| Crystal | Symmetry | System | Functional | Remark | Result |
|---|---|---|---|---|---|
| cubic perovskite caesium lead fluoride | - | under biaxial strain of +2% in the (001) plane | DFT-PBE | - | energy relative to the unstrained cell 4.333 meV/atom; mean in-plane stress, positive in tension 1.600 GPa |
| Hf2PtNiSn2 | #160 | (0001)-plane biaxial strain: +1.5%, cell clamped out of plane | MACE-MPA-0 (machine-learned potential) | - | energy relative to the unstrained cell 8.753 meV/atom; mean in-plane stress, positive in tension 4.433 GPa |
| tantalum(V) oxide | #59 | under biaxial strain of +0.75% in the (001) plane | hybrid DFT (HSE06) | doubtful: it includes the strain energy of another functional's geometry | energy relative to the unstrained cell 3.145 meV/atom |
| La2Pt3Pd3 | P-4m2 | -1% biaxial strain in the (100) plane | DFT-PBEsol | - | energy relative to the unstrained cell 1.965 meV/atom; mean in-plane stress, positive in tension -1.895 GPa |